{"formula": "strained Si(001)-2x1:H (+3.0% in-plane, negative for compression)", "case": "reaction Ge2H6(g) + H* → GeH3* + GeH4(g) (exchange with a surface group; the molecule's Ge atom gives one of its own H atoms to the leaving group, and takes the surface's) at a surface Si atom, 2.51 nm² surface cell", "xc": "ωB97M-V//r2SCAN+rVV10 with a CCSD(T) cluster correction", "remark": "not checked against measurements", "activation barrier (from the adsorbed state) [eV]": 1.84, "transition-state energy (relative to the separated reactants) [eV]": 1.32, "reverse barrier (from the adsorbed products) [eV]": 1.71, "overall barrier (largest rise from any state to a later one, desorption included) [eV]": 1.84}
{"formula": "α-cristobalite SiO2(101) surface with a single-silanol density of 4.9 nm⁻²", "case": "reaction O-SiH2(NEt2)* → O-SiH2(NHEt)* + CH2=CH2 (alkene elimination; following O-H* + SiH2(NEt2)2 → O-SiH2(NEt2)* + HNEt2; the grafted Si is bonded to one O of the surface), 1.63 nm² surface cell", "xc": "r2SCAN+rVV10", "remark": "not checked against measurements", "activation barrier [eV]": 2.02, "reverse barrier (from the adsorbed products) [eV]": 1.10}
{"formula": "otherwise hydrogen-terminated Ge(110) surface", "case": "reaction Si3H8(g) → Si2H5* + SiH3* (dissociative adsorption) at two bonded surface atoms (bare Ge and bare Ge), 1.36 nm² surface cell", "xc": "HSE06-D3(BJ)//r2SCAN+rVV10 with a ωB97M-V cluster correction", "remark": "r2SCAN+rVV10 missed its lab check on barriers", "activation barrier (from the adsorbed state) [eV]": 0.98, "transition-state energy (relative to the separated reactants) [eV]": 0.30, "reverse barrier [eV]": 2.52, "overall barrier (largest rise from any state to a later one) [eV]": 0.98}
{"formula": "Si0.5Ge0.5(100)-(2×1), with one H on each dimer atom", "case": "etch step (*GeH)(*Si)2SiF + HF(g) + H2O(g) → (*GeH)(*Si)SiF2 + *SiH + H2O(g) (HF breaking the Si-Si back bond, with H2O as the proton's relay), at the Si that starts bonded to F at 1.62, Si at 2.35, Si at 2.36 and Ge at 2.46 Å, whose 2.36 Å bond breaks, 1.22 nm² cell", "xc": "HSE06-D3(BJ)//r2SCAN+rVV10", "remark": "r2SCAN+rVV10 missed its lab check on barriers; one random arrangement of the alloy", "activation barrier (from the adsorbed state) [eV]": 1.26, "transition-state energy (relative to the separated reactants) [eV]": 0.43, "reverse barrier (from the adsorbed products) [eV]": 1.49}
{"formula": "bare β-Si3N4(0001)", "case": "etch step CH2F2(g) → CH2F (on 1 N) + F (on 1 Si) (CH2F2 breaking its C-F bond), 1.50 nm² cell", "xc": "HSE06-D3(BJ)//r2SCAN+rVV10", "remark": "not checked against measurements; the surface is metastable, as it has a lower form", "activation barrier (from the adsorbed state) [eV]": 0.34, "transition-state energy (relative to the separated reactants) [eV]": -0.67, "reverse barrier [eV]": 2.67}